## HfSn3S8 (hafnium tin sulfide) in Pm, no. 6, neutral point defect V_{S} (site 4 of 8), supercell size: 24 atoms, reference: pure elements
rVV10 results
ΔE_f: 1.41 eV

## VCoGe (vanadium cobalt germanide) in Pnma, no. 62, (100) face, 14.9 Å thick film
HSE12s results
work function Φ: 4.02 eV

## Sr4MoAlO8 (strontium molybdenum aluminum oxide) in Cmmm, no. 65
BEEF-vdW results
near-Fermi-level density of states (DOS, window half-width ≈ 0.4 eV): 0.274 states/eV per atom
spin polarization ratio near the Fermi energy: 76.49 %

## B2Co2O5 in P-1, no. 2, point defect Fe_{Co} (site 2 of 2), on 1 of 8 sublattice sites
r2SCAN results
remark: doubtful
theoretical widest gap in the density of states around E_F: 0.889 eV

## Se2TeZn3 in P3m1, no. 156, neutral point defect Se_{Te}, supercell size: 24 atoms, reference: pure elements
TM results
remark: doubtful: it includes the strain energy of another functional's geometry
ΔE_f: -0.54 eV

## Ca-Cu-Al compound CaCu2Al2 in P4/nmm, no. 129, (100) face, 4.1 Å thick film
PBEsol results
remark: doubtful
near-Fermi-level density of states (DOS, window half-width ≈ 0.2 eV): 0.589 states/eV per atom

## Sr-Pd-Al compound Sr2PdAl in R3m, no. 160, neutral point defect V_{Pd}, supercell size: 28 atoms, reference: pure elements
PET-OMat-S (machine-learned potential) results
ΔE_f: 2.31 eV

## keithconnite (Pd20Te7), point defect Mn_{Pd} (site 3 of 4), on 1 of 20 sublattice sites
r2SCAN+rVV10 results
substitution energy E_sub: -0.18 eV

## SnZrS3 in Pnma, (010) surface, 7.4 Å film
LDA results
valence band maximum below the vacuum level: 6.19 eV

## Au-Sn compound Au5Sn in R32, no. 155, point defect Y_{Au} (next to 10 Au and 2 Sn), on 1 of 20 sublattice sites
HSE03 results
near-Fermi-level density of states (DOS, window half-width ≈ 0.4 eV): 0.278 states/eV per atom

## Co-Sn-Pb compound CoSnPb in P4/mbm, no. 127
HSE06 results
remark: doubtful: it includes the strain energy of another functional's geometry
ΔE_f: 0.37 eV atom⁻¹

## Cl4Cs2O2U in C2/m, no. 12, point defect N_{O}, dopant: N, 12.5%
HSE06 results
theoretical gap between the highest occupied and lowest unoccupied levels: 2.094 eV
total magnetization of the cell: 1 μ_B
maximum spin magnetic moment on a single atom: 0.588 μ_B

## YScTa2O8 (yttrium scandium tantalum oxide) in P2, no. 3
TASK results
electron effective mass m*: 2.08 m_0

## Ta-Mo compound TaMo7 in R-3m, no. 166, (10-10) face, 5.1 Å thick film
HSE06 results
theoretical bandgap energy: 0.00 eV

## O9S2U in P-1, no. 2, point defect P_{O} (site 1 of 9), on 1 of 18 sublattice sites
rVV10+U results
total magnetization of the cell: 1.001 μ_B
maximum spin magnetic moment on a single atom: 0.378 μ_B

## Pt-Ni-Al compound Pt6Ni2Al in C2/m, no. 12
r2SCAN results
minimum interatomic distance: 2.535 Å